When the reaction Mg-O-H* + Zr(NMe2)4 → Mg-O-Zr(NMe2)3* + HNMe2 (next cycle's ligand exchange; following O-H* + MgCp2 → O-Mg(C5H5)* + CpH and then O-Mg(C5H5)* + H2O → O-Mg(OH)* + CpH; the grafted Mg is bonded to two O and one OH of the surface) on α-cristobalite SiO2(101) slab with 4.9 single Si–OH groups per square nanometer of surface (lateral cell size 1.63 nm²) is calculated with r²SCAN+rVV10 (remark: includes a rearrangement of the surface; the starting surface has a lower form), the zero-point energy correction to the adsorption energy before reaction is 0.04 eV. We ran ωB97M-V//ωB97X-D3(BJ) on the gas-phase ion-pair formation e⁻ + TeMe(NiPr2) → Te(NiPr2)⁺ + CH3⁻ + e⁻ (remark: not checked against measurements; a ground state's spin is unsure; spin-contaminated) and found that its thermochemical threshold at 0 K is 9.17 eV. When interstitial H in amorphous In-Mg-Zn oxide (In:Mg:Zn = 3:1:2) (mean over sites, Fermi level at the conduction band minimum, against ½H2) is calculated with DD-PBE0 (remark: a learned potential made the glass; not checked against measurements), the defect formation energy, q = +1 is -0.49 eV and the E_f (q = -1, hydride only at q = -1) is 0.77 eV. When an O vacancy near the HfO2/Ga-terminated GaAs(001) interface (0.1 Å into the GaAs from interface 1, the upper cation-terminated (001) face of GaAs against HfO2, total charge +1, reaction: H in the O vacancy → the vacancy + H on a nearby anion) is calculated with r²SCAN + transition-state theory with a kT/h prefactor (remark: one path at one site in one model; not checked against measurements), the lg(k_f/s⁻¹), ZPE-corrected, at 125 °C is -5.0, the lg(k_f/s⁻¹), ZPE-corrected, at 400 °C is 2.5, the decadic logarithm of the ZPVE-corrected rate constant of the reverse reaction in s⁻¹ at 125 °C is 1.5 and the decadic logarithm of the ZPVE-corrected rate constant of the reverse reaction in s⁻¹ at 400 °C is 6.4. When the carbon–aluminum complex (C_O–Al_Zr) in monoclinic O2Zr (space group P2_1/c, monoclinic) (charge +2, spin 1/2, on the O site with 3 Zr at a mean 2.09 Å, about C1 symmetry, nucleus: O with 1 C at 1.38 Å and 2 Zr at 2.13 to 2.19 Å, 1.38 Å from the atom with the most spin) is calculated with DD-PBE0 on HSE06 geometries, the a_iso(¹⁷O) is -5.38 MHz, the electron–nuclear dipolar coupling constant T for ¹⁷O (A∥ = A_iso + 2T) is -10.8 MHz, the nuclear quadrupole coupling constant of ¹⁷O is -6.74 MHz and the spin density integrated over the atom's Voronoi cell is 0.069 electrons. We ran GGA-PBEsol on Hf migration along the fcc Rh Σ11 (113)[1-10] symmetric tilt GB (remark: the same calculation in r2SCAN missed its lab check) and found that its E(substitutional Hf) − E(most stable Hf state there) is 0.00 eV and its substitutional hafnium–rhodium vacancy pair energy relative to the most stable hafnium state there is 1.10 eV. When one H2 molecule in Y2Si2O7 with an amorphous structure is calculated with transition-state theory on r²SCAN on r²SCAN+rVV10 geometries (remark: not checked against measurements; a learned potential made the glass; uncertain by an order of magnitude or more; a real film may be far more permeable; in some cells a lower path may be missing), the log₁₀[P/(mol m⁻¹ s⁻¹ Pa⁻¹)] for the dilute gas at 25 °C, 5-cell median is -41.4, the log₁₀[P/(mol m⁻¹ s⁻¹ Pa⁻¹)] for the dilute gas at 200 °C, 5-cell median is -31.0, the log₁₀[P/(mol m⁻¹ s⁻¹ Pa⁻¹)] for the dilute gas at 400 °C, 5-cell median is -25.8 and the log₁₀[P/(mol m⁻¹ s⁻¹ Pa⁻¹)] for the dilute gas at 900 °C, 5-cell median is -20.4. When the reaction Pt(CH2CHCH2)2(g) + 6 (CH3)2NNH2(g) → Pt(s) + 6 CH3NCH2(g) + 6 HCN(g) + 11 H2(g) is calculated with ωB97M-V with measured sublimation enthalpies (remark: this method missed its lab check), the enthalpy change of the reaction at 298 K is 6.65 eV.